{"compound": "Rb2NaErF6", "space_group": "Fm-3m", "system": "Lu-for-Er substitution, 1-in-4 replacement", "method": "r2SCAN", "total spin magnetic moment of the cell [μ_B]": 9, "max. atomic spin moment m_s [μ_B]": 2.874}
{"compound": "CeS2", "space_group": "P4/nmm", "system": "Se substituting for S (8-fold site), 1 in 16", "method": "PBEsol", "remark": "doubtful: the cells may be in different spin or electronic states, so their differences needn't come from the stated change", "total spin magnetic moment of the cell [μ_B]": 1.558}
{"compound": "Al2SSe2", "space_group": "I41md", "system": "Cl-for-S substitution, 1-in-6 replacement", "method": "PBEsol+SOC", "remark": "doubtful", "total spin magnetic moment of the cell [μ_B]": 0.112, "max. atomic spin moment m_s [μ_B]": 0.011}
{"compound": "La2Hf3O9", "space_group": "I23", "system": "In-for-Hf substitution, 1-in-6 replacement", "method": "r2SCAN", "total spin magnetic moment of the cell [μ_B]": 1, "max. atomic spin moment m_s [μ_B]": 0.456}
{"compound": "ZrSSe", "space_group": "Pm", "system": "Nb substituting for Zr (next to 4 S and 2 Se), 1 in 8", "method": "RS-DDH", "remark": "doubtful", "total spin magnetic moment of the cell [μ_B]": 1, "max. atomic spin moment m_s [μ_B]": 0.529}
{"compound": "Cd8S3Se5", "space_group": "P3m1", "system": "As-for-Se substitution (site 2 of 5), 1-in-15 replacement", "method": "r²SCAN+rVV10", "remark": "doubtful: the moment doesn't fit the electron count, so bands are partly filled on this k-mesh", "total spin magnetic moment of the cell [μ_B]": 0.556, "max. atomic spin moment m_s [μ_B]": 0.180}
{"compound": "Rh9Co2Zn", "space_group": "P4/mmm", "system": "neutral vacancy on the Co sublattice, simulation box of 48 atoms", "method": "HISS", "remark": "doubtful: the cells may be in different spin or electronic states, so their differences needn't come from the stated change", "total spin magnetic moment of the cell [μ_B]": 22.29}
{"compound": "ScSi2TaO8", "space_group": "I-4", "system": "Hf-for-Sc substitution, 1-in-4 replacement", "method": "OFR2", "total spin magnetic moment of the cell [μ_B]": 0.998, "max. atomic spin moment m_s [μ_B]": 0.194}
{"compound": "HfSeH2", "space_group": "R-3m", "system": "neutral vacancy on the Hf sublattice, simulation box of 32 atoms", "method": "r²SCAN+rVV10", "remark": "doubtful: the moment doesn't fit the electron count, so bands are partly filled on this k-mesh", "total spin magnetic moment of the cell [μ_B]": 0.875, "max. atomic spin moment m_s [μ_B]": 0.458}
{"compound": "lanthanum orthoantimonate", "space_group": "C2/c", "system": "N-for-O substitution (4-fold site), 1-in-16 replacement", "method": "PBEsol", "total spin magnetic moment of the cell [μ_B]": 1, "max. atomic spin moment m_s [μ_B]": 0.600}
{"compound": "MnPt2Se6", "system": "P-for-Se substitution (next to 1 Mn and 2 Pt) in a sheet, 1-in-18 replacement", "method": "PBEsol", "remark": "doubtful: the moment doesn't fit the electron count, so bands are partly filled on this k-mesh", "total spin magnetic moment of the cell [μ_B]": 8.5, "max. atomic spin moment m_s [μ_B]": 2.987}
{"compound": "gallium antimonide", "system": "Ag-for-Ga substitution, Ag doping level: 3.7%", "method": "PBEsol", "remark": "doubtful: the moment doesn't fit the electron count, so bands are partly filled on this k-mesh", "total spin magnetic moment of the cell [μ_B]": 0.731, "max. atomic spin moment m_s [μ_B]": 0.053}
{"compound": "Co2PdNi", "space_group": "P3m1", "system": "Cu-for-Pd substitution (next to 3 Co and 9 Pd), Cu doping level: 25%", "method": "AM05+SOC", "total spin magnetic moment of the cell [μ_B]": 16.67, "max. atomic spin moment m_s [μ_B]": 1.837, "maximum absolute m_orb over all atomic sites [μ_B]": 0.083}
{"compound": "KVS2O8", "space_group": "R-3", "system": "neutral interstitial vanadium, simulation box of 36 atoms", "method": "r²SCAN+D3(BJ)", "total spin magnetic moment of the cell [μ_B]": 11, "max. atomic spin moment m_s [μ_B]": 2.269}
{"compound": "CsNa2SbSe4", "space_group": "I-42m", "system": "As-for-Se substitution, 1-in-16 replacement", "method": "LDA", "total spin magnetic moment of the cell [μ_B]": 1, "max. atomic spin moment m_s [μ_B]": 0.284}
{"compound": "MgC2", "space_group": "P42/mnm", "system": "Cu substituting for Mg, 1 in 16", "method": "PBEsol+SOC", "total spin magnetic moment of the cell [μ_B]": 0.997, "max. atomic spin moment m_s [μ_B]": 0.463, "maximum absolute m_orb over all atomic sites [μ_B]": 0.034}
{"compound": "Ga2Ti2O7", "space_group": "P21/c", "system": "neutral Ga on the Ti site, simulation box of 44 atoms", "method": "PBEsol", "remark": "doubtful: the moment doesn't fit the electron count, so bands are partly filled on this k-mesh", "total spin magnetic moment of the cell [μ_B]": 0.732, "max. atomic spin moment m_s [μ_B]": 0.357}
{"compound": "YAgW2O8", "space_group": "C2/m", "system": "neutral O vacancy (site 4 of 5), 24-atom cell", "method": "WC", "total spin magnetic moment of the cell [μ_B]": 2, "max. atomic spin moment m_s [μ_B]": 1.191}
{"compound": "Zr3GeO8", "space_group": "I-42m", "system": "P-for-Ge substitution, 1-in-4 replacement", "method": "rev-vdW-DF2", "total spin magnetic moment of the cell [μ_B]": 0.980, "max. atomic spin moment m_s [μ_B]": 0.245}
{"compound": "Ag2CdGeS4", "space_group": "Pmn21", "system": "Fe substituting for Ag, 1 in 8", "method": "r²SCAN+rVV10", "total spin magnetic moment of the cell [μ_B]": 3.074, "max. atomic spin moment m_s [μ_B]": 2.908}
{"compound": "kesterite CZTSe", "space_group": "I-4", "system": "Ir-for-Sn substitution, Ir doping level: 12.5%", "method": "HSE06", "remark": "doubtful: the k-mesh, or the interpolation on it, may be too coarse", "total spin magnetic moment of the cell [μ_B]": 1, "max. atomic spin moment m_s [μ_B]": 0.031}
{"compound": "digallium pentatelluride", "space_group": "I4/m", "system": "Mo-for-Ga substitution, 1-in-8 replacement", "method": "vdW-DF2", "total spin magnetic moment of the cell [μ_B]": 0.992, "max. atomic spin moment m_s [μ_B]": 0.700}
{"compound": "FeCoNi2B2", "space_group": "Cm", "system": "Ir substituting for Co, 1 in 6", "method": "HISS", "remark": "doubtful", "total spin magnetic moment of the cell [μ_B]": 29.43}
{"compound": "BaIrSbO6", "space_group": "P312", "system": "neutral H interstitial, simulation box of 27 atoms", "method": "r2SCAN", "total spin magnetic moment of the cell [μ_B]": 5, "max. atomic spin moment m_s [μ_B]": 0.929}